Simulation summary

When RhZnZr (P4/nmm) is calculated with vdW-DF3-opt1, the average volume per atom is 16.1 Å³/atom.
We ran PBEsol on B20 RuGe (P213) (+0.5% uniaxial strain along [110]) (remark: without LO-TO splitting) and found that its ω_max(Γ) is 301 cm^-1.
When CdHfO3 (R-3) (lattice parameters set to MgHfO3 values) is calculated with LDA, the calculated bandgap energy is 3.49 eV.
We ran r2SCAN+SOC on TiRuW2N4 (Amm2) and found that its density of states N(E) averaged over approximately EF ± 0.2 eV is 0.424 states/eV per atom.